First-principles data

1. GeO4Sn (010) surface in Cmmm, orthorhombic, 9.8 Å thick film: DFT (PBEsol) mean distance to the nearest neighbour 1.937 Å, distance between the film's outermost nuclei 9.039 Å, shortest distance between two atoms 1.859 Å
2. AlN2Nb (11-20) surface in R-3m, rhombohedral, 5.8 Å thick film: r2SCAN meta-GGA mean distance to the nearest neighbour 1.965 Å, distance between the film's outermost nuclei 4.303 Å, shortest distance between two atoms 1.858 Å
3. AuCuSn2 (11-20) surface in P-6m2, hexagonal, 6.3 Å thick film: DFT (PBEsol) mean distance to the nearest neighbour 2.586 Å, distance between the film's outermost nuclei 4.369 Å, shortest distance between two atoms 2.351 Å
4. 1T-HfSe2 in P-3m1, sheet, 1 layer: r²SCAN+D3(BJ) mean distance to the nearest neighbour 2.666 Å, height between the outermost atoms 3.106 Å, lattice constant a 3.752 Å
5. Cs2Ni3Se4 (110) surface in Fmmm, orthorhombic, 10.8 Å thick film: DFT (PBE) mean distance to the nearest neighbour 2.588 Å, distance between the film's outermost nuclei 8.871 Å, shortest distance between two atoms 2.182 Å
6. CdGe2Li2Si (11-20) surface in R3m, rhombohedral, 6.5 Å thick film: DFT (PBE) mean distance to the nearest neighbour 2.574 Å, distance between the film's outermost nuclei 5.084 Å, shortest distance between two atoms 2.451 Å
7. Si2Ti, (001)-oriented film, approximately 7 Å thick, with Sn on the outermost Si sites: DFT (PBE) mean distance to the nearest neighbour 2.593 Å, height between the outermost atoms 6.532 Å, distance from a replaced site to the nearest atom of the rest of the film 2.793 Å
8. CrO2, (001) film, about 7 Å thick, with Se for the outermost O: DFT (PBEsol) mean distance to the nearest neighbour 1.909 Å, height between the outermost atoms 8.038 Å, distance from a replaced site to the nearest atom of the rest of the film 2.165 Å
9. HfSi4Ti (010) surface in Amm2, orthorhombic, 5.4 Å thick film: DFT (PBEsol) mean distance to the nearest neighbour 2.505 Å, distance between the film's outermost nuclei 3.838 Å, shortest distance between two atoms 2.374 Å
10. CGePbSi (11-20) surface in R3m, rhombohedral, 3.8 Å thick film: DFT (PBEsol) mean distance to the nearest neighbour 2.038 Å, distance between the film's outermost nuclei 2.924 Å, shortest distance between two atoms 1.784 Å
11. TiPdSi2 in Pmn21, (100) surface, 3.9 Å film: DFT (PBE) mean distance to the nearest neighbour 2.484 Å, distance between the film's outermost nuclei 2.362 Å, shortest distance between two atoms 2.469 Å
12. ZrS2 in P21/c, (001) surface, 6.2 Å film: DFT (PBEsol) mean distance to the nearest neighbour 2.423 Å, distance between the film's outermost nuclei 5.575 Å, shortest distance between two atoms 2.290 Å
13. As2CdSi, (11-20)-oriented film, slab thickness of about 8 Å, indexed in the ordered cell, As atoms nearest the surface replaced with Bi: DFT (PBE) mean distance to the nearest neighbour 2.460 Å, height between the outermost atoms 8.313 Å, distance from a replaced site to the nearest atom of the rest of the film 2.586 Å
14. AgAs2CuMg2 (001) surface in P-4m2, tetragonal, 6.6 Å thick film: DFT (PBE) mean distance to the nearest neighbour 2.816 Å, distance between the film's outermost nuclei 4.002 Å, shortest distance between two atoms 2.798 Å
15. ilmenite-type LiO3Ta (0001) surface, 19.3 Å thick film: DFT (PBE) mean distance to the nearest neighbour 1.956 Å, distance between the film's outermost nuclei 17.50 Å, shortest distance between two atoms 1.915 Å
16. α-GeSe in Pnma, orthorhombic, nanosheet, N = 4 layers: rev-vdW-DF2 mean distance to the nearest neighbour 2.570 Å, height between the outermost atoms 19.15 Å, mean spacing of the layers 5.517 Å